DFT results

With Boltzmann equation in PET-MAD, on a structure that the potential relaxed and DFT didn't, we obtain for Re2Fe2Al2Si5 [P-4c2] (temperature: 300) a share of the lattice thermal conductivity that is tunnelling between modes at 300 K by the Boltzmann equation in a learned potential of 8.00 %, a share of the heat-carrying phonons' scattering that is by four-phonon collisions at 300 K by the Boltzmann equation in a learned potential of 3.0 %, a free path beyond which half of the heat is carried at 300 K by the Boltzmann equation in a learned potential of 50.8 nm, a lattice thermal conductivity along a at 300 K by the Boltzmann equation in a learned potential of 6.62 W/(m K), a lattice thermal conductivity along b at 300 K by the Boltzmann equation in a learned potential of 6.62 W/(m K) and a lattice thermal conductivity along c at 300 K by the Boltzmann equation in a learned potential of 4.62 W/(m K).

With Boltzmann equation in PET-MAD, on a structure that the potential relaxed and DFT didn't, we obtain for Be2SeS [P-4m2] (temperature: 300) a share of the lattice thermal conductivity that is tunnelling between modes at 300 K by the Boltzmann equation in a learned potential of 0.11 %, a share of the heat-carrying phonons' scattering that is by four-phonon collisions at 300 K by the Boltzmann equation in a learned potential of 4.8 %, a free path beyond which half of the heat is carried at 300 K by the Boltzmann equation in a learned potential of 202.3 nm, a lattice thermal conductivity along a at 300 K by the Boltzmann equation in a learned potential of 90.62 W/(m K), a lattice thermal conductivity along b at 300 K by the Boltzmann equation in a learned potential of 90.62 W/(m K) and a lattice thermal conductivity along c at 300 K by the Boltzmann equation in a learned potential of 68.43 W/(m K).

With Boltzmann equation in PET-MAD, on a structure that the potential relaxed and DFT didn't, we obtain for AsRbSb [C2/m, monoclinic] (temperature: 300) a share of the lattice thermal conductivity that is tunnelling between modes at 300 K by the Boltzmann equation in a learned potential of 6.00 %, a share of the heat-carrying phonons' scattering that is by four-phonon collisions at 300 K by the Boltzmann equation in a learned potential of 19.0 %, a free path beyond which half of the heat is carried at 300 K by the Boltzmann equation in a learned potential of 8.5 nm, a lattice thermal conductivity along a at 300 K by the Boltzmann equation in a learned potential of 0.63 W/(m K), a lattice thermal conductivity along b at 300 K by the Boltzmann equation in a learned potential of 1.99 W/(m K) and a lattice thermal conductivity along c at 300 K by the Boltzmann equation in a learned potential of 0.68 W/(m K).

Calculations on CuO2Pt [Pmna, orthorhombic] (temperature: 300, grain: 50) with Boltzmann equation in PET-OMat, on a structure that the potential relaxed and DFT didn't yield a share of the lattice thermal conductivity that is tunnelling between modes at 300 K by the Boltzmann equation in a learned potential of 0.59 %, a share of the heat-carrying phonons' scattering that is by four-phonon collisions at 300 K by the Boltzmann equation in a learned potential of 14.6 %, a free path beyond which half of the heat is carried at 300 K by the Boltzmann equation in a learned potential of 103.8 nm, a lattice thermal conductivity along a at 300 K by the Boltzmann equation in a learned potential of 32.95 W/(m K), a lattice thermal conductivity along b at 300 K by the Boltzmann equation in a learned potential of 18.32 W/(m K) and a lattice thermal conductivity along c at 300 K by the Boltzmann equation in a learned potential of 26.15 W/(m K).